When PrZn$_3$ (Pnma, #62) is calculated with DFT-r2SCAN, the bare plasma frequency ω$_{pl}$ is 3.14 eV, the root-mean-square Fermi velocity is 3.38 ×10⁵ m/s, the interconnect figure of merit ρλ is 18.8 ×10⁻¹⁶ Ω m², the smallest intraband plasma frequency is 3.01 eV, the largest principal plasma frequency is 3.25 eV and the ρλ along the most favorable axis is 18.1 ×10⁻¹⁶ Ω m².